{"formula": "Bi₂CdO₄", "sg": "C2/m, monoclinic", "xc": "r2SCAN", "directionally averaged hole effective mass (harmonic mean) [m_0]": 0.975}
{"formula": "Sc2Ge2O7", "sg": "C2/c", "case": "on the lattice of Al2Ge2O7", "xc": "r2SCAN", "remark": "doubtful", "directionally averaged hole effective mass (harmonic mean) [m_0]": 2.352}
{"formula": "C28H24N2O4Te4", "sg": "P-1", "xc": "HSE06+D3", "remark": "doubtful", "directionally averaged hole effective mass (harmonic mean) [m_0]": 2.131}
{"formula": "Mg₂S₅Se₂Zn₅", "sg": "Cm, monoclinic", "xc": "r2SCAN", "directionally averaged hole effective mass (harmonic mean) [m_0]": 0.494, "median of the optical transition energies [eV]": 6.680}
{"formula": "Ba₄O₇SSn₂", "sg": "C2/m, monoclinic", "xc": "HSE06", "remark": "doubtful", "directionally averaged hole effective mass (harmonic mean) [m_0]": 0.989}
{"formula": "Al₅Sb₃Te₃", "sg": "Pmm2, orthorhombic", "xc": "TASK", "directionally averaged hole effective mass (harmonic mean) [m_0]": 0.864}
{"formula": "C₇H₅IO₂", "sg": "P2₁, monoclinic", "case": "pressurized to 3 GPa", "xc": "vdW-DF", "remark": "doubtful", "directionally averaged hole effective mass (harmonic mean) [m_0]": 1.308}
{"formula": "In₂O₆Sr₃", "sg": "I4/mmm, tetragonal", "case": "biaxially strained by +1.5% in the (001) plane, cell otherwise fixed", "xc": "PBEsol", "directionally averaged hole effective mass (harmonic mean) [m_0]": 0.900, "energy relative to the unstrained structure [meV per atom]": 5.395, "average in-plane normal stress (+ tensile, − compressive) [GPa]": 3.844}
{"formula": "BrI₃Na₂Sn", "sg": "I4mm, tetragonal", "case": "pressurized to 1.5 GPa", "xc": "GLLB-SC", "directionally averaged hole effective mass (harmonic mean) [m_0]": 0.099}
{"formula": "AlBaO₄Y", "sg": "Imma, orthorhombic", "xc": "vdW-DF-C09", "directionally averaged hole effective mass (harmonic mean) [m_0]": 1.247}
{"formula": "Ga4B4As6BiSb", "sg": "Pm", "xc": "MGGAC", "directionally averaged hole effective mass (harmonic mean) [m_0]": 0.196}
{"formula": "GaGe₄In₃O₁₄", "sg": "R3̄m, rhombohedral", "xc": "PBEsol", "directionally averaged hole effective mass (harmonic mean) [m_0]": 2.202}